DFT results

Crystal & Symmetry & Method & Volume-normalised absorption cross-section of a small spherical particle in water over 400–700 nm [μm²/μm³] & Volume-normalised absorption cross-section of a small spherical particle in water over 700–1350 nm [μm²/μm³] \\
\hline
monoclinic La$_4$CO$_3$ & No. 13 & r²SCAN & 25 & 26 \\
tetragonal Ta$_8$Mo & No. 139 & r²SCAN & 16 & 5.0 \\
cubic ordered Ba$_{0.5}$Sr$_{0.5}$Pd$_2$ & No. 216 & r²SCAN & 17 & 3.9 \\
tetragonal Ba$_2$MgAg$_3$Al$_4$ & No. 115 & r²SCAN & 27 & 5.2 \\
monoclinic ScMg$_2$Pd$_2$ & No. 12 & r²SCAN & 22 & 4.6 \\
orthorhombic Sr$_2$Pd$_8$P & No. 38 & r²SCAN & 19 & 5.1 \\
Ti2NbAlB8 & P6/mmm & r²SCAN & 14 & 4.8 \\
tetragonal Y$_2$ZnGa & No. 123 & r²SCAN & 13 & 3.5 \\
orthorhombic Ca$_2$Ag$_4$Al$_5$ & No. 71 & r²SCAN & 18 & 5.0 \\
trigonal TiW$_2$ & No. 164 & r²SCAN & 12 & 4.4 \\
orthorhombic BaRhIn$_3$Sn & No. 51 & r²SCAN & 15 & 3.6 \\
rhombohedral BaZnAl$_2$ & No. 166 & r²SCAN & 12 & 7.8 \\
YNi2Sn2 & C2/m & r²SCAN & 16 & 8.9 \\
hexagonal CaGa$_3$ & No. 194 & r²SCAN & 13 & 4.3 \\
orthorhombic Rh$_2$SnSb & No. 31 & r²SCAN & 13 & 3.3 \\
orthorhombic VMoCoPt & No. 47 & r²SCAN & 8.6 & 3.1 \\
orthorhombic CaRhBi$_3$ & No. 38 & r2SCAN+rVV10 & 18 & 4.5 \\
Sr2Ir2Zn & Immm & r²SCAN & 17 & 6.0 \\
cubic Zr$_6$PtSn & No. 200 & r²SCAN & 17 & 2.9 \\
LaNiRhSbP & P4/nmm & r²SCAN & 17 & 8.6 \\
EuCr2As2 & I4/mmm & r²SCAN & 15 & 10 \\
trigonal Pt$_3$Sb$_2$ & No. 164 & r²SCAN & 18 & 4.2 \\
tetragonal BaSc$_2$P$_2$ & No. 139 & r2SCAN+rVV10 & 11 & 9.3 \\
La6RuAu5 & Immm & r²SCAN & 23 & 7.1 \\
MgVRhIr & F-43m & r²SCAN & 9.8 & 3.7 \\
orthorhombic La$_2$PdZn$_5$ & No. 63 & r²SCAN & 21 & 3.8 \\
tetragonal SrAg$_4$Al$_9$ & No. 140 & r²SCAN & 11 & 2.8 \\
cubic TiMnIr$_2$ & No. 225 & r²SCAN & 7.5 & 3.5 \\
monoclinic MgPd$_8$P$_2$ & No. 12 & r²SCAN & 20 & 5.5 \\
tetragonal Hf$_2$NiRu & No. 123 & r²SCAN & 13 & 6.6 \\
SrNiAs & P63/mmc & r²SCAN & 30 & 6.5 \\
cubic HfNiRuAl & No. 216 & r²SCAN & 12 & 7.3 \\